Computed values

With HSE06, we obtain for TaHf₂Ge₆ in C222, no. 21 a density of states within about 0.2 eV of the Fermi level of 0.238 states/eV per atom.

With PBEsol, we obtain for Ta2ReS3Se3 in Cm a density of states within about 0.2 eV of the Fermi level of 0.363 states/eV per atom.

Calculations on Mn4FePtNi4 in P4mm with HISS yield a density of states within about 0.2 eV of the Fermi level of 0.195 states/eV per atom, a spin polarisation near the Fermi level of 14.57 % and a largest spin moment on one atom of 4.179 μB.

Calculations on In₂CuAuO₂Se₂ in P4̄m2, no. 115 with PBEsol yield a density of states within about 0.2 eV of the Fermi level of 0.289 states/eV per atom.

With PBEsol+SOC, we obtain for ZnCdTe₂ in Amm2, no. 38 a density of states within about 0.2 eV of the Fermi level of 0.316 states/eV per atom and a mean Fermi velocity of 5.103 10⁵ m/s.

With OFR2, we obtain for MgPd5Al4 in P4/mmm (-3% biaxial strain in the (100) plane, other dimensions held) a density of states within about 0.2 eV of the Fermi level of 0.326 states/eV per atom and a mean in-plane stress, positive in tension of -11.09 GPa.

With rMS-RPBEl, we obtain for AlFe₃Ti₂ in P4/mmm, no. 123 (+3% uniaxial strain along [001]) a density of states within about 0.2 eV of the Fermi level of 0.713 states/eV per atom, an energy relative to the unstrained cell of 9.523 meV/atom and a uniaxial stress, positive in tension of 8.990 GPa.

With HSEsol, we obtain for RuCu3Al6 in P3m1 a density of states within about 0.2 eV of the Fermi level of 0.165 states/eV per atom.

Calculations on AgCu in P4/mmm (+2% uniaxial strain along [100]) with r2SCAN yield a density of states within about 0.2 eV of the Fermi level of 0.273 states/eV per atom, a mean Fermi velocity of 12.50 10⁵ m/s, an energy relative to the unstrained cell of 1.683 meV/atom and a uniaxial stress, positive in tension of 1.732 GPa.

With PBEsol, we obtain for Hg8Ge in I4/mmm (on the lattice of Au8Ge) (remark: doubtful) a density of states within about 0.2 eV of the Fermi level of 0.261 states/eV per atom.

Calculations on BaMg2LaNi in P4/mmm with PBEsol yield a density of states within about 0.2 eV of the Fermi level of 0.637 states/eV per atom.

Calculations on Pt₄Mo in R3̄m, no. 166 with WC yield a density of states within about 0.2 eV of the Fermi level of 1.028 states/eV per atom.

With r2SCAN, we obtain for TaNbN2 in Imm2 (+2.4% biaxial strain in the (001) plane) a density of states within about 0.2 eV of the Fermi level of 0.036 states/eV per atom, an energy relative to the unstrained cell of 28.69 meV/atom and a mean in-plane stress, positive in tension of 17.29 GPa.

Calculations on ZrNi2Si2 in I4/mmm (+2% biaxial strain in the (100) plane) with rMS-RPBEl yield a density of states within about 0.2 eV of the Fermi level of 0.602 states/eV per atom.

Calculations on Ni₄ZrMg₂Ge in P4/mmm, no. 123 with HSE06 yield a density of states within about 0.2 eV of the Fermi level of 0.335 states/eV per atom.

Calculations on CoRh in Pnma with PBEsol yield a density of states within about 0.2 eV of the Fermi level of 1.517 states/eV per atom, a spin polarisation near the Fermi level of 17.52 %, a shear modulus (Hill average) of 111.7 GPa, a Young's modulus (Hill average) of 289.5 GPa, a largest spin moment on one atom of 1.657 μB and a Poisson's ratio (Hill average) of 0.296.

Calculations on AlInAg₂Sc₄ in R3̄m, no. 166 with r2SCAN yield a density of states within about 0.2 eV of the Fermi level of 0.658 states/eV per atom.

With PBEsol, we obtain for inverse Heusler Fe2CoSi in F-43m (+3% biaxial strain in the (001) plane) a density of states within about 0.2 eV of the Fermi level of 0.416 states/eV per atom, a mean Fermi velocity of 3.939 10⁵ m/s, a spin polarisation near the Fermi level of 22.54 %, a largest spin moment on one atom of 2.598 μB, a magnetocrystalline anisotropy (positive for an easy axis) of -0.016 meV/atom and a magnetocrystalline anisotropy per volume (positive for an easy axis) of -0.230 MJ/m³.

With r2SCAN+SOC, we obtain for TlNbHf₂ in Cmcm, no. 63 a density of states within about 0.2 eV of the Fermi level of 0.829 states/eV per atom.

Calculations on Zn₃Pt₄Ag in I4/mmm, no. 139 (on the lattice of MgPt4Zn3) with SCAN yield a density of states within about 0.2 eV of the Fermi level of 0.247 states/eV per atom.

Calculations on FeZr₂Si₂ in C2/m, no. 12 with HSE03 yield a density of states within about 0.2 eV of the Fermi level of 0.345 states/eV per atom.

With optB88-vdW, we obtain for V2Mn3CoSi2 in R3m (remark: doubtful: the average over energy may be far from the value at the Fermi level itself, and can even change the other way) a density of states within about 0.2 eV of the Fermi level of 0.302 states/eV per atom.

With r2SCAN+rVV10, we obtain for a two-dimensional crystal of ReMo₂WS₈ (-1% uniaxial strain along a shortest lattice vector) a density of states within about 0.2 eV of the Fermi level of 0.327 states/eV per atom.

Calculations on Ni₃RuGe₂Si₂ in Amm2, no. 38 (-2% uniaxial strain along [010]) with PBEsol yield a density of states within about 0.2 eV of the Fermi level of 0.224 states/eV per atom, an energy relative to the unstrained cell of 0.844 meV/atom and a uniaxial stress, positive in tension of -0.847 GPa.

With r2SCAN+rVV10, we obtain for CTe₂ in Cmce, no. 64 (at 2 GPa) a density of states within about 0.2 eV of the Fermi level of 0.059 states/eV per atom and an enthalpy relative to the P42/mnm structure of -53.42 meV/atom.

Calculations on Fe2ClI5 in Amm2 with LDA yield a density of states within about 0.2 eV of the Fermi level of 0.964 states/eV per atom, a spin polarisation near the Fermi level of 29.46 % and a largest spin moment on one atom of 3.280 μB.

Calculations on Pb2CrWO6 in Fm-3m (+1.6% uniaxial strain along [110]) with rMS-RPBEl yield a density of states within about 0.2 eV of the Fermi level of 0.215 states/eV per atom, a spin polarisation near the Fermi level of -98.06 % and a largest spin moment on one atom of 2.544 μB.

Calculations on WRu3 in Pm-3m with r2SCAN yield a density of states within about 0.2 eV of the Fermi level of 0.850 states/eV per atom and a mean Fermi velocity of 5.121 10⁵ m/s.

With r2SCAN, we obtain for TiSrSb in I4/mmm, no. 139 a density of states within about 0.2 eV of the Fermi level of 0.971 states/eV per atom.

With r2SCAN, we obtain for Ni₇Mn in P6̄m2, no. 187 a density of states within about 0.2 eV of the Fermi level of 1.114 states/eV per atom, a spin polarisation near the Fermi level of -73.60 % and a largest spin moment on one atom of 3.650 μB.

Calculations on TaV7 in I4/mmm (+1.5% shear strain between [001] and [100]) with r2SCAN+SOC yield a density of states within about 0.2 eV of the Fermi level of 1.666 states/eV per atom.

With HSE06, we obtain for AuPt₅ in P4/mmm, no. 123 a density of states within about 0.2 eV of the Fermi level of 1.059 states/eV per atom, a shear modulus (Hill average) of 40.43 GPa, a Young's modulus (Hill average) of 114.9 GPa, an elastic constant C11 of 340.8 GPa, an elastic constant C12 of 185.6 GPa and an elastic constant C13 of 215.7 GPa.